Calculations on P substituting for C in V3SiC (Cmcm) (1 in 6) with MS-B86bl yield a density of states within about 0.4 eV of the Fermi level of 0.628 states/eV per atom.

Calculations on tetragonal K2O4OsRb (I-4m2) with r2SCAN+rVV10 yield a volume of 18.0 Å³/atom.

Calculations on tetragonal CaSr8 (I4/mmm) with TASK yield a density of states within about 0.2 eV of the Fermi level of 0.994 states/eV per atom.

Calculations on the (010) surface of Na2PtS2 (Immm) (6.6 Å film) with PBEsol yield a calculated smallest direct gap of 1.802 eV.

Calculations on hexagonal Mg6Y2Zr (P6/mmm) with HSE06 yield a density of states within about 0.2 eV of the Fermi level of 0.726 states/eV per atom.

With HSE06, we obtain for the point defect Co_{i} (q = 0) in rhombohedral Co4O8Sr (R-3m) (26-atom simulation cell) a density of states within about 0.4 eV of the Fermi level of 0.181 states/eV per atom, a spin polarisation near the Fermi level of -3.18 %, a net spin moment of the cell of 4.89 μB and a largest spin moment on one atom of 2.599 μB.

Calculations on rhombohedral AlAsSeZn (R3m) with MACE-MPA-0 (machine-learned potential) yield a shear modulus (Hill average) of 32.23 GPa, a Young's modulus (Hill average) of 83.71 GPa, an elastic constant C11 of 115.4 GPa, an elastic constant C12 of 49.51 GPa, an elastic constant C13 of 39.43 GPa and an elastic constant C33 of 136.6 GPa.

With HSE06, we obtain for the point defect H_{i} (q = 0) in orthorhombic Rh8Sb2Zr (Immm) (33-site supercell, all Δμ = 0 relative to the elemental phases) (remark: doubtful: it includes the strain energy of another functional's geometry) a defect formation energy of -0.48 eV.